First-principles data

The band of the wag of NH2 bonded to Si (mixed with the Si-N stretch of NH2 bonded to Si; the higher in wavenumber of 2 such; one mode per cell) at the reacting site after the step N-H* + MoO2Cl2 → N-MoO2Cl* + HCl on Si(100)-2×1 saturated with one NH2 and one H per dimer (NH2 groups aligned on one side of the row) (in-plane cell area of 1.2 nm²) was studied in r2SCAN+rVV10 (remark: not checked against measurements; this method's intensities are noisy on Si and Ge, and weak ones by twofold or more; the product may have lower forms), where its IIR per cell (E ⊥ surface) equals 25 km/mol.

Within rev-vdW-DF2, the band of the symmetric N-H stretch of NH2 bonded to two Ru (one mode per cell) at the reacting site after the step NH3 → NH2* + H* (NH3 dissociates at a bond to H) on bare Ru(0001) (1.0 nm² cell) (remark: not checked against measurements; the product may have lower forms) is found to have an IIR per cell (E ⊥ surface) of 0.9 km/mol.

Within r2SCAN+rVV10, the band of the Si-O stretch of O bonded to Hf and Si (mixed with the motion of the slab's own bonds; Hf-O stretch of O bonded to Hf and Si; one mode per cell) at the reacting site after the step O-H* + HfCl4 → O-HfCl3* + HCl on a-SiO2 terminated by OH at an areal density of 4.1 nm⁻² (in-plane cell area of 1.5 nm²) (remark: not checked against measurements; one small patch, and a learned potential made the glass; the product may have lower forms) is found to have an IIR per cell (E ⊥ surface) of 340 km/mol.

The band of the Si-C stretch of CH3 bonded to Si (mixed with the skeletal bend at Si bonded to C and three N; the higher in wavenumber of 2 such; one mode per cell) at the reacting site after the step N-H* + SiMe2(NMe2)2 → N-SiMe(NMe2)2* + CH4 on β-Si3N4(0001) functionalized with NH2 at 6.0/nm² and NH at 6.0/nm² (in-plane cell area of 1.5 nm²) was studied in DFT (PBEsol) (remark: not checked against measurements; the product may have lower forms; rough, from few k-points), where its integrated IR absorption intensity per cell, summed over both in-plane polarisations equals 180 km/mol.